DFT results

Q: What does BEEF-vdW give for a neutral Mg-on-Al antisite in NaMg2AlS4 (I-42m) (64-atom cell)?
A: The net spin magnetic moment per cell is 0.998 μB and the largest on-site spin moment is 0.107 μB.

Task: estimate the SCAN+rVV10 result for niobium at the tin position in rock-salt SnSe (12.5% Nb).
Answer: net spin magnetic moment per cell 2.906 μB and largest on-site spin moment 1.988 μB

Q: What does r2SCAN give for germanium at the gallium position in Y₃GaS₆ (#36) (1 in 4)?
A: The net spin magnetic moment per cell is 1 μB and the largest on-site spin moment is 0.184 μB.

Q: What does r2SCAN give for nitrogen at the oxygen position (site 5 of 6) in Cd₃InGaO₆ (#160) (4.17% N)?
A: The net spin magnetic moment per cell is 1 μB and the largest on-site spin moment is 0.585 μB.

Q: What does r2SCAN+D3(BJ)-ATM give for strontium at the lanthanum position in double perovskite MgLa₂ZrO₆ (1 in 8)?
A: The net spin magnetic moment per cell is 0.966 μB and the largest on-site spin moment is 0.061 μB.

Q: What does MS1 give for a neutral potassium vacancy in K₂SrZn₂S₄ (#12) (27-atom cell) (remark: doubtful)?
A: The net spin magnetic moment per cell is 0.332 μB and the largest on-site spin moment is 0.034 μB.

Task: estimate the r2SCAN result for germanium at the arsenic position in ScAsO₃ (#160) (1 in 7).
Answer: net spin magnetic moment per cell 1 μB

Task: estimate the LDA result for a neutral niobium vacancy in NbOBr₃ (#113) (40-atom cell).
Answer: net spin magnetic moment per cell 1.001 μB and largest on-site spin moment 0.334 μB

Q: What does PBEsol give for a neutral gallium vacancy (next to 1 Ga, 2 S and 1 Se) in a sheet of ordered GaSe₀.₅S₀.₅ (32-atom cell) (remark: doubtful)?
A: The net spin magnetic moment per cell is 0.499 μB and the largest on-site spin moment is 0.069 μB.

Task: estimate the r2SCAN result for nickel at the aluminum position in chalcopyrite CuAlTe₂ (10% Ni) (remark: doubtful: the moment doesn't fit the electron count, so bands are partly filled on this k-mesh).
Answer: net spin magnetic moment per cell 2.766 μB and largest on-site spin moment 1.189 μB

Q: What does r2SCAN give for Hf substituting for Li in ferroelectric LiNbO3 (R3c) (1 in 8)?
A: The net spin magnetic moment per cell is 3 μB and the largest on-site spin moment is 0.261 μB.

Q: What does r2SCAN give for a neutral oxygen vacancy (site 2 of 4) in KSrNb₂O₆F (#71) (44-atom cell) (remark: doubtful: the moment doesn't fit the electron count, so bands are partly filled on this k-mesh)?
A: The net spin magnetic moment per cell is 1.778 μB and the largest on-site spin moment is 0.169 μB.

Q: What does PBEsol+SOC give for cobalt at the iron position (site 2 of 2) in UFe₈Al₄ (#139) (12.5% Co) (remark: doubtful: differences from other cells or methods may come from unequal k-meshes, smearings or other settings)?
A: The net spin magnetic moment per cell is 10.27 μB.

Task: estimate the rVV10 result for a neutral selenium vacancy (site 3 of 5) in Hf₃Sn₂S₅Se₅ (#156) (45-atom cell) (remark: doubtful: the moment doesn't fit the electron count, so bands are partly filled on this k-mesh).
Answer: net spin magnetic moment per cell 1.559 μB and largest on-site spin moment 0.218 μB

Q: What does HISS give for a neutral Ir interstitial in La2VIr4Si3 (P-4m2) (30-atom cell) (remark: doubtful)?
A: The net spin magnetic moment per cell is 5.203 μB.

Q: What does r2SCAN+rVV10 give for B substituting for C (site 3 of 3) in KHgC3N3S3 (P21/m) (1 in 12)?
A: The net spin magnetic moment per cell is 1 μB and the largest on-site spin moment is 0.351 μB.